Simulation summary

formula; symmetry; theory; result
Ba1 Bi1 Pt1; C2/m, monoclinic; r²SCAN+rVV10; "5p orbital population per Ba atom (occupied states) 6.0; centre of gravity of the occupied Ba 5p states with respect to the Fermi energy -13.96 eV; 5d orbital population per Pt atom (occupied states) 9.2; centre of gravity of the occupied Pt 5d states with respect to the Fermi energy -3.04 eV; 6s orbital population per Bi atom (occupied states) 1.8; centre of gravity of the occupied Bi 6s states with respect to the Fermi energy -11.03 eV"
Al10 Ir2 Y1; Cmcm, orthorhombic; DFT-r2SCAN; calculated electronic band gap Eg with SOC included 0.00 eV
Ac1 H3 O3; P63/m, hexagonal; DFT-r2SCAN; "electron DOS mass mde 0.50 m0; electron effective density of states (Nc) at 300 K 9e+18 cm^-3; energy separation to the next conduction band 2.29 eV; mh 1.3 m0; density-of-states mass md* for holes 1.5 m0; effective density of states at the valence band edge at 300 K 4.5e+19 cm^-3"
Cs1 Cu1 Mg1 S2; Cmme, orthorhombic; r²SCAN with spin–orbit coupling; "magnitude of the valence-band spin splitting 0.00 meV; linear-in-k valence-band spin-splitting parameter 0.00 eV Å; spin-orbit-induced spin splitting in the conduction band 0.00 meV; coefficient α of the linear-in-k spin splitting in the conduction band 0.00 eV Å"
Ca2NiAsO6; P21/m; r²SCAN+U; electron band mass 3.80 m0
Cu1 Ge1 P1 Zr1; P4/nmm, tetragonal; DFT-r2SCAN; "average partial charge on zirconium by Bader partitioning 1.65 e; average partial charge on copper by Bader partitioning 0.16 e; average partial charge on germanium by Bader partitioning -0.59 e; average partial charge on phosphorus by Bader partitioning -1.22 e"
F6 Mg1 Mo1 Na1; P-31c, trigonal; r²SCAN+U shifted to the HSE06 gap; "refractive index extrapolated to infinite wavelength 1.48; electronic dielectric constant 2.20; refractive index at 589 nm 1.49; optical birefringence (λ → ∞) 0.033; Δn at 589 nm 0.035; V-number 67"
Al1 La3 Se7 Zn1; P63, hexagonal; DFT-HSE06; calculated energy gap 2.67 eV